Calculated properties

1. ordered Mg0.25Zn0.75F2 in Immm: PBEsol+D3(BJ) (remark: doubtful: it includes the strain energy of another functional's geometry) E_f -2.6 eV per atom
2. ordered Cd0.25Hg0.25Zn0.5Se0.5S0.5 in Pm: PBEsol+D3 (remark: doubtful: it includes the strain energy of another functional's geometry) E_f -0.6 eV per atom
3. Cu2GeTe3 in Imm2: PBEsol E_f -0.1 eV per atom; vs experiment: Cu2GeTe3 (phase not stated): formation enthalpy = -92 kJ/mol (298 K, EMF)
4. CoIr2Ni5Si8 in Pm: MACE-MPA-0 (machine-learned potential) E_f -0.6 eV per atom
5. K2Pb3P in R-3m: PET-OMat-S (machine-learned potential) (remark: doubtful: it relaxed to a cell whose proportions differ from the given one's by over 8%) E_f -0.1 eV per atom
6. ordered SnAs0.75P0.25 in Pm-3m: PBE+D3(BJ) E_f -0.1 eV per atom
7. ordered SnS1.5Se0.5 in Pmn2_1: PET-OMat-S+D3(BJ) (machine-learned potential) E_f -0.5 eV per atom
8. MgZnCdO3 in Cm: PBEsol E_f -1.7 eV per atom
9. Li4PbSe2I2 in P4/mmm: RPBE (remark: doubtful: it includes the strain energy of another functional's geometry) E_f -1.0 eV per atom
10. SrAgNiAs2 in I-4m2: PBEsol E_f -0.5 eV per atom
11. Al6P5As in R3: PBE E_f -0.6 eV per atom
12. PbZnSeTe in R3m: PET-MAD-S 1.6+D3(BJ) (machine-learned potential) E_f -0.4 eV per atom
13. ordered Sn0.5Ge0.5O2 in I4_1/a: SevenNet-l3i5 (machine-learned potential) E_f -1.5 eV per atom
14. In3P2As in Cm: PBE+D3(BJ) (remark: doubtful: it includes the strain energy of another functional's geometry) E_f -0.2 eV per atom
15. ordered In0.375Ga0.625Te0.25Se0.25S0.5 in P3m1: LDA+SOC (remark: doubtful: it includes the strain energy of another functional's geometry) E_f -0.5 eV per atom
16. ordered Ga0.8Al0.2As0.6P0.2Sb0.2 in Cm: PBE+D3(BJ) (remark: doubtful: it includes the strain energy of another functional's geometry) E_f -0.3 eV per atom
17. wurtzite MgSe in P6_3mc: PET-MAD-S 1.6 (machine-learned potential) E_f -1.5 eV per atom; vs experiment: MgSe (phase not stated): formation enthalpy = -272.9 kJ/mol
18. ordered Ni2Ge0.5Si0.5 in Pmn2_1: r2SCAN (remark: doubtful: it includes the strain energy of another functional's geometry) E_f -0.4 eV per atom
19. WHf2VO8 in C222: TPSS (remark: doubtful: it includes the strain energy of another functional's geometry) E_f -2.8 eV per atom
20. ordered K2LiAs0.5P0.5 in Amm2: PET-OMat-S (machine-learned potential) E_f -0.4 eV per atom
21. ordered Ge0.375Si0.625 in Pm: MACE-MPA-0 (machine-learned potential) E_f 0.0 eV per atom
22. Ga4Lu3InO12 in R3: r2SCAN (remark: doubtful: it includes the strain energy of another functional's geometry) E_f -2.6 eV per atom
23. AlIn3Ga2Se6, nanosheet: PET-OMat-S+D3(BJ) (machine-learned potential) E_f -0.5 eV per atom
24. WMo3 in Cmmm: PBEsol E_f 0.0 eV per atom
25. SnSb2Se2Te2 in R3m: LDA+SOC (remark: doubtful: it includes the strain energy of another functional's geometry) E_f -0.2 eV per atom
26. ordered Si0.5Ge0.25Sn0.25 in R3m: PBEsol E_f 0.1 eV per atom
27. β-Ge3N4: LDA (remark: doubtful: it includes the strain energy of another functional's geometry) E_f -0.4 eV per atom; vs experiment: Ge3N4 (phase not stated): formation enthalpy = -65.3 kJ/mol (298 K)
28. NbMoS4 in C2/m, nanosheet, 1L nanosheet: PET-OMat-S (machine-learned potential) (remark: doubtful: it includes the strain energy of another functional's geometry) E_f -1.0 eV per atom
29. 1T-SnSe2 in P-3m1, sheet, 1 layer: PBEsol+D3(BJ) (remark: doubtful: it includes the strain energy of another functional's geometry) E_f -0.2 eV per atom
30. MgCd2Hg3Te6 in P3m1: PBEsol E_f -0.3 eV per atom
31. GaAl2As2Sb in Cm: PBE E_f -0.3 eV per atom
32. SrCu2Sb2 in P4/nmm: PBEsol E_f -0.5 eV per atom